Compound & Symmetry & System & Functional & Remark & Result \\
\hline
cubic yttrium sesquioxide & - & zirconium–vacancy defect pair (Zr_Y–v_O), charge 0, spin 1/2, on the Y site with 6 O at a mean 2.28 Å, about C1 symmetry, nucleus: O with 1 Zr at 2.14 Å and 3 Y at 2.24 to 2.30 Å, 2.14 Å from the atom with the most spin & DD-PBE0 on HSE06 geometries & - & isotropic ¹⁷O hyperfine coupling a -4.57 MHz; axial ¹⁷O hyperfine coupling b (A∥ = a + 2b) -3.93 MHz; net spin on the atom (in its Voronoi cell) 0.056 electrons \\
a-SiO2 after densification & - & reaction Si-O + HCl → Si-Cl + H-O of one molecule with one Si-O bond, at one 1.62 Å bond picked as typical, with the attacked Si bonded to 4 O, and the leaving O to 2 Si at an angle of 137° to the bond, with the molecule beside it, before it reacts & r²SCAN+rVV10 & the glass is a bond-switching model & Bader charge of the attacked Si 3.27 e; Bader charge of the leaving O -1.63 e; Bader charge of the molecule's Cl -0.46 e; Bader charge of the transferred H 0.43 e \\
non-crystalline HfAl2O5 & - & one N2 molecule, at one cell's bottleneck, centred 1.89 Å from the nearest atom of the undisturbed glass, closest contact N to O 2.03 Å & r²SCAN on r²SCAN+rVV10 geometries & not checked against measurements; a learned potential made the glass; for the intact gas, which may also react with the glass; the gas reacts beyond the saddle; the gas is partly an ion, which semilocal DFT favours; a lower path may be missing & barrier to permeation (highest point of the easiest path through the glass, relative to the free gas) 5.79 eV; barrier to diffusion (highest point of the easiest path through the glass, relative to the lowest site) 4.78 eV \\
iron solute at the Σ11[1-10](113) symmetrical tilt grain boundary in face-centered cubic copper & - & one solute atom per 0.85 nm² & RPBE & the same calculation in r2SCAN missed its lab check & segregation energy from a substitutional site in bulk Cu (negative if bound) (most stable site) 0.02 eV \\
bare hexagonal La2O3(0001) & - & ordered monolayer of the carboxylic acid C7H6O2 (R-COOH → RCOO* + H*, R = phenyl, H* on a surface anion), 4.99 molecules per nm², 2 per cell & rev-vdW-DF2 & this kind of calculation missed its lab check; such tilts were far too large; includes a rearrangement of the surface & mean tilt of the tails from the surface normal 25 degrees \\
amorphous 1:1:4 indium-gallium-zinc oxide & - & O atom (bonded to 1 In and 3 Zn; 3.85 Å from the defect) at an O vacancy (charge 0; the missing O was bonded to 4 Zn; nearest metals Zn at 1.6 Å, Zn at 1.9 Å, Zn at 1.9 Å, Zn at 3.0 Å and In at 3.6 Å) & LAK on r²SCAN geometries & such values missed their lab check; a learned potential made the glass & quadrupole coupling C_Q of ¹⁷O -2.33 MHz \\
OH⁻/N(CH3)4⁺ etching of the Si-H bond of the Si(GeH3)3-H cluster (model for SiGe) in water & - & 3 further explicit waters, etchant at 1 mol/L, its parts already together, associative path & r²SCAN-D4/SMD//B3LYP-D4 & this method missed its lab check & Gibbs energy barrier at 25 °C (largest rise from the reactants or any minimum reached first) 74.5 kJ/mol; log10 of the Eyring rate per bond in s⁻¹ (25 °C, 1 mol/L of preassociated etchant) -0.3 \\
GaS (gallium monosulfide) & P6_3/mmc & β-GaS-type structure, in tension along [0001], other stresses relaxed & optB88-vdW & - & true tensile stress (at 10% tensile strain) 1.36 GPa; true tensile stress (at 12.5% tensile strain) 1.31 GPa \\
clean Si(100)-p(2×2) with buckled dimers & - & one impact of a neutral 25 eV Ar atom, incident at 30° from the normal, on a line that passes 0.69 Å from Si at the top and 1.27 Å from Si 1.4 Å below the top, slab at 0 K & PBEsol on r²SCAN geometries & not checked against measurements; not converged with the k-mesh; one trajectory, not a mean & lasting energy change (of the relaxed slab and whatever left it, at rest, over the untouched slab and the free projectile) 2.50 eV \\
interstitially incorporated B in amorphous Ta36Si14N50 & - & relaxed from the largest voids, mean over sites & RPBE on r²SCAN geometries & the same calculation in r2SCAN missed its lab check; a learned potential made the glass; the glass settled further at some sites; an estimate, as the glass settled further at some sites; single hops understate the barrier to diffusion & solution energy at the easiest hop's saddle (against bulk B) 1.46 eV \\
4H-carborundum & - & boron–fluorine defect pair (B_Si–F_i), 4H polytype, charge -1, spin 1/2, on the quasi-cubic site of Si, about C1 symmetry, nucleus: F with 1 B at 1.39 Å, part of the defect, 1.9 Å from the atom with the most spin & HSE06 & this charge is never the stable one; in a test radical the isotropic part was over 25% off the all-electron value & isotropic ¹⁹F hyperfine coupling a 1236 MHz; axial ¹⁹F hyperfine coupling b (A∥ = a + 2b) 123 MHz \\
indium zinc oxide (amorphous, 1 In per 3 Zn) & - & metal with a share of the trapped electrons at an O vacancy (charge 0) & LAK on r²SCAN geometries & such values missed their lab check, which had only other elements; a learned potential made the glass; most sites may ionize in a larger cell; some sites include a lasting rearrangement of the glass & size of the quadrupole coupling C_Q of ¹¹⁵In (mean over the 5 sites where it's bonded to 5 O) 217 MHz \\
hydroxylated monoclinic-phase HfO2 (-111), OH site density 2.3 per nm² terminal plus 2.3 per nm² bridging & - & reaction O-H* + WF6 → O-WF5* + HF (first ligand exchange), 1.31 nm² cell & r²SCAN+rVV10 & not checked against measurements; a surface atom is also pulled from its site; other bonds change too & reaction energy (from the separated reactants to the separated products) -2.16 eV \\
the aqueous cleavage of the Zr-O bond of Zr(OH)3-OZr(OH)3 (a cluster model of ZrO2) by HF2⁻ & - & 4 further explicit waters, etchant at 1 mol/L, a path on which the metal first binds the new group & PBE0-D3(BJ)/SMD//B3LYP-D4 & this method missed its lab check; includes the metal's uptake of water; the metal may hold too few waters; forms with a further bridge, which can be much lower, were left out & Gibbs energy of the product complex relative to the separated reactants (25 °C) -108.7 kJ/mol \\
ligand redistribution SiBr4(g) + TiCl4(g) → SiBr3Cl(g) + TiBrCl3(g) & - & - & transition-state theory with Eckart tunneling on PW6B95-D3(BJ)//ωB97X-D3(BJ) & not checked against measurements & log10 of the rate constant in cm³ molecule⁻¹ s⁻¹ (100 °C, high-pressure limit) -30.2; log10 of the rate constant in cm³ molecule⁻¹ s⁻¹ (200 °C, high-pressure limit) -26.9; log10 of the rate constant in cm³ molecule⁻¹ s⁻¹ (300 °C, high-pressure limit) -24.8; log10 of the rate constant in cm³ molecule⁻¹ s⁻¹ (400 °C, high-pressure limit) -23.3 \\
perovskite NaTaO3 & - & (110) film at -2% biaxial strain, space group Pnma, pseudocubic axes a ≤ b & PBEsol on r²SCAN+rVV10 geometries & not checked against measurements & mean Born effective charge of O along a -3.09 e; mean Born effective charge of O along b -3.09 e; mean Born effective charge of O along c -3.10 e \\
theta-aluminum(III) oxide & - & hafnium–magnesium defect pair (Hf_Al–Mg_Al), in its lowest form at each charge & HSE06 & the supercell may bias an open shell's anisotropy; not checked against measurements & slope of the formation energy with tensile biaxial strain in the (001) plane (charge -1, Fermi level at the valence band top) -403 meV/%; slope of the formation energy with tensile strain under uniaxial stress along [100] (charge -1, Fermi level at the valence band top) -97 meV/% \\
gaseous PdH(acac) & - & name: (acetylacetonato)hydridopalladium & G0W0@ωB97X-D3(BJ)//ωB97X-D3(BJ) & not checked against measurements & binding energy of occupied level 19 (counted from the highest, with levels of like energy grouped) 23.9 eV; binding energy of occupied level 20 (counted from the highest, with levels of like energy grouped) 24.6 eV; binding energy of occupied level 21 (counted from the highest, with levels of like energy grouped) 31.5 eV \\
cubic SrTiO3 (Pm-3m) doped with Cl on 2.08% of the O sites (1.0×10²¹ cm⁻³) & - & periodic array of neutral dopants, at the undoped r2SCAN lattice, no spin-orbit coupling & TASK on r²SCAN geometries & not checked against measurements; forms that distort the whole host were lower & dopant scattering potential for electrons (rms matrix element times cell volume, between states 0.80 Å⁻¹ apart and 0.09 eV from the band edge) 9 eV Å³ \\
InGaAs2 & - & As recoil, CuAu-ordered zinc blende structure, bonded to 2 Ga and 2 In, 144-atom cell at 0 K, kicked along [-1 0.89 0.53], 12° from pointing at a bonded neighbour, on a line that passes 0.5 Å from the Ga atom 2.4 Å ahead, one trajectory after a recoil of 10.9 eV & r²SCAN molecular dynamics & - & number of vacant As sites left 0.00; number of vacant Ga sites left 1; number of vacant In sites left 0.00; number of atoms left out of place (interstitial, shifted or on another element's site) 1; number of atoms that took a like atom's site 0.00; final distance of the struck atom from its site 0.2 Å \\
polar o-phase (Pca21) ZrO2 (011) film with 8 layers of metal ions and vacuum on both sides & - & polar axis c, with 1 × (O replaced by NH) on each face per 38 Å² cell & r²SCAN+rVV10 & not checked against measurements; it may have no barrier to the lower form; only metastable & effective coordination number in cation layer 1 (counted from the polarization's positive face) 5.3; effective coordination number in cation layer 2 (counted from the polarization's positive face) 6.5; effective coordination number in cation layer 3 (counted from the polarization's positive face) 6.3; effective coordination number in cation layer 4 (counted from the polarization's positive face) 6.2; effective coordination number in cation layer 5 (counted from the polarization's positive face) 6.6; effective coordination number in cation layer 6 (counted from the polarization's positive face) 6.8 \\
Bi at the Mo Σ3 (111) symmetric tilt GB with [1-10] tilt axis (bcc) & - & one solute atom per 0.69 nm² & r²SCAN & not checked against measurements & free-surface segregation energy from a substitutional site in bulk Mo (negative if bound) (solute left where the cleavage finds it) -4.40 eV \\
one layer of GaTe, isostructural with monolayer GaSe, placed on one polar layer of α-In2Se3 & - & 1×1 on 1×1 cells, the polar layer strained to fit, as the polar layer's dipole switches from away from GaSe-type GaTe to toward it & optB86b-vdW & not checked against measurements; sensitive to the choice of valence shells & change in energy 2.08 meV/Å² \\
saddle point for the gas-phase TaCl5 + PH3 → Ta(PH2)Cl4 + HCl protonolysis reaction & - & singlet path & ωB97X-D3(BJ) & - & magnitude of the imaginary frequency 564 cm-1; total Hirshfeld charge on the first reactant's atoms -0.05 e \\
amorphous 5:1:6 indium-gallium-zinc oxide & - & Zn atom (bonded to 3 O; to 4 O without the defect; 1.95 Å from the defect) at an O vacancy (charge 0; the missing O was bonded to 1 In and 3 Zn; nearest metals In at 1.8 Å, Zn at 1.9 Å, Zn at 2.1 Å, Zn at 2.7 Å and Zn at 3.7 Å) & LAK on r²SCAN geometries & such values missed their lab check; a learned potential made the glass & quadrupole coupling C_Q of ⁶⁷Zn 23.9 MHz \\
first-order saddle point on the gas-phase ligand-exchange pathway from WOCl4 + In(CH3)3 to WO(CH3)Cl3 + In(CH3)2Cl & - & singlet path, step 2 of 2 & ωB97X-D3(BJ) & - & W-Cl distance (bond that the reaction breaks) 2.91 Å; W-Cl Mayer bond order (bond that the reaction breaks) 0.31; In-C distance (bond that the reaction breaks) 2.83 Å; In-C Mayer bond order (bond that the reaction breaks) 0.15; W-C distance (bond that the reaction forms) 2.22 Å; W-C Mayer bond order (bond that the reaction forms) 0.91 \\
Si–Si bond breaking by HF attack on Si(OH)3-SiH(SiH3)2 in water (cluster model for Si) & - & 3 further explicit waters, etchant at 1 mol/L, associative path & PBE0-D3(BJ)/SMD//B3LYP-D4 & this method missed its lab check; in ωB97M-V/SMD it lies below a neighboring minimum, so is no barrier from that side & Gibbs energy of the third transition state relative to the separated reactants (H transfer, 25 °C) 33.2 kJ/mol \\
the reaction CH3CH2I* → CH2CH2I* + H* on Rh(111) precovered with 1.9 (MeCp) per nm² & - & 1.57 nm² cell & rev-vdW-DF2 & this method missed its lab check on clean surfaces' barriers; only an estimate, as no saddle converged; a reactant or product has no intact minimum; further bonds break past the saddle & activation barrier from the adsorbed reactant 0.94 eV \\
Ni2Si & Pnma & Co on Si's site, rich limits set by the pure elements or spontaneous vacancies, ignoring other compounds & optB86b-vdW on r²SCAN geometries & not checked against measurements & solution energy (Ni-rich, Co from bulk Co) 0.35 eV; solution energy (Si-rich, Co from bulk Co) 1.96 eV \\
Os (osmium) & P6_3/mmc & niobium diffusion by exchange with a vacancy, on Os's site, paired with a vacancy of Os & PBEsol on r²SCAN geometries & the same calculation in r2SCAN missed its lab check on differences between solutes & activation energy of diffusion with equilibrium vacancies 6.53 eV; activation energy of diffusion at a fixed vacancy concentration 3.05 eV \\
a Ga dangling bond (backed by three As) near the interface of Al2O3 on In0.5Ga0.5As(110) & - & 0.8 Å into the In0.5Ga0.5As from interface 2, the lower (110) face of In0.5Ga0.5As against Al2O3, total charge 0, reaction: Ga-H → bare Ga + H in a nearby bond & r²SCAN + transition-state theory with a kT/h prefactor & one path at one site in one model; the bonds that change differ from those named; not checked against measurements & log10 of the zero-point-corrected forward rate per second (at 125 °C) -4.5; log10 of the zero-point-corrected forward rate per second (at 400 °C) 2.8 \\
atomic N adsorbed on fluorinated bixbyite In2O3(111), with 10.1 F per nm² & - & coverage 0.56 per nm² & r²SCAN+rVV10 & the gap nearly closes, so it's sensitive to the cell and method; one of several forms of this termination; a bond of the surface opens & net Bader charge on the adsorbate -0.17 e; vacuum level shift on adsorption -0.30 eV; magnitude of the adsorbate's Hirshfeld spin moment 0.91 μB \\